r2SCAN-D4/SMD//B3LYP-D4 run on the aqueous reaction H3PO4 + Ge(OH)2(SiH3)2 → P(O)(OH)2(OGe(OH)2(SiH3)) + SiH4, undissociated molecules at 1 mol/L in pure water, no explicit solvent (remark: checked against only a few measurements) finished: G(products) − G(reactants) at 25 °C = -46.9 kJ mol⁻¹
LC-ωPBE-D3(BJ)/SMD//B3LYP-D4 run on aqueous reaction CH3COOH + Si(OH)3(OAl(OH)2(H2O)) → Al(OH)2(OC(O)(CH3))(H2O) + Si(OH)4, 1 molar in pure water, molecules treated as undissociated, explicit solvent omitted (remark: checked against only a few measurements) finished: G(products) − G(reactants) at 25 °C = 7.3 kJ mol⁻¹
ωB97M-V/C-PCM//B3LYP-D4 run on HF + Si(OH)₃(OP(O)(OH)₂) → H₃PO₄ + SiF(OH)₃ (in water), 1 molar in pure water, molecules treated as undissociated, explicit solvent omitted (remark: checked against only a few measurements) finished: G(products) − G(reactants) at 25 °C = -37.4 kJ mol⁻¹
ωB97M-V/C-PCM//B3LYP-D4 run on aqueous-phase reaction between HCl and Ge(OH)(GeH₃)₃ forming H₂O and GeCl(GeH₃)₃, 1 molar in pure water, molecules treated as undissociated, explicit solvent omitted (remark: checked against only a few measurements) finished: G(products) − G(reactants) at 25 °C = -55.2 kJ mol⁻¹
ωB97M-V/C-PCM//B3LYP-D4 run on reaction in water with reactants H₃PO₄ and Si(OH)(OSiH₃)₃ and products Si(OH)(OSiH₃)₂(OP(O)(OH)₂) and SiH₃(OH), 1 molar in pure water, molecules treated as undissociated, explicit solvent omitted (remark: checked against only a few measurements) finished: G(products) − G(reactants) at 25 °C = 12.2 kJ mol⁻¹
ωB97M-V/C-PCM//B3LYP-D4 run on aqueous-phase reaction of In(OH)₂(NHInF(OH)(H₂O))(H₂O) with H₂O to give In(OH)₂(NH₂)(H₂O) and InF(OH)₂(H₂O), 1 molar in pure water, molecules treated as undissociated, explicit solvent omitted (remark: checked against only a few measurements) finished: G(products) − G(reactants) at 25 °C = 8.1 kJ mol⁻¹
LC-ωPBE-D3(BJ)/SMD//B3LYP-D4 run on aqueous reaction H3PO4 + Sn(OH)2(CH3)(OSn(OH)2(CH3)) → Sn(OH)3(CH3) + Sn(OH)2(CH3)(OP(O)(OH)2), 1 molar in pure water, molecules treated as undissociated, explicit solvent omitted (remark: checked against only a few measurements) finished: G(products) − G(reactants) at 25 °C = -30.4 kJ mol⁻¹
DLPNO-CCSD(T)/CBS//B3LYP-D4 plus ωB97M-V/SMD solvation run on HCl + Sn(OH)₃(OGa(OH)₂(H₂O)) → GaCl(OH)₂(H₂O) + Sn(OH)₄ (in water), 1 molar in pure water, molecules treated as undissociated, explicit solvent omitted (remark: checked against only a few measurements) finished: G(products) − G(reactants) at 25 °C = -63.8 kJ mol⁻¹
ωB97M-V/C-PCM//B3LYP-D4 run on aqueous-phase reaction between H₂O and Si(OH)₂(OSiH₃)(CH₂SiH₃) forming SiH₃(OH) and Si(OH)₃(CH₂SiH₃), 1 molar in pure water, molecules treated as undissociated, explicit solvent omitted (remark: checked against only a few measurements) finished: G(products) − G(reactants) at 25 °C = 6.5 kJ mol⁻¹
PBE0-D3(BJ)/SMD//B3LYP-D4 run on reaction in water with reactants H₃PO₄ and Si(OSiH₃)₄ and products Si(OSiH₃)₃(OP(O)(OH)₂) and SiH₃(OH), 1 molar in pure water, molecules treated as undissociated, explicit solvent omitted (remark: checked against only a few measurements) finished: G(products) − G(reactants) at 25 °C = 15.1 kJ mol⁻¹
r2SCAN-D4/SMD//B3LYP-D4 run on the aqueous reaction H2O2 + GeH(GeH3)3 → H2O + GeH(GeH3)2(OGeH3), undissociated molecules at 1 mol/L in pure water, no explicit solvent (remark: checked against only a few measurements) finished: G(products) − G(reactants) at 25 °C = -328.9 kJ mol⁻¹
ωB97M-V/C-PCM//B3LYP-D4 run on aqueous-phase reaction between H₃PO₄ and SiF(OH)₂(NHSiH₃) giving SiF(OH)₂(OP(O)(OH)₂) and SiH₃(NH₂), 1 molar in pure water, molecules treated as undissociated, explicit solvent omitted (remark: checked against only a few measurements) finished: G(products) − G(reactants) at 25 °C = -25.5 kJ mol⁻¹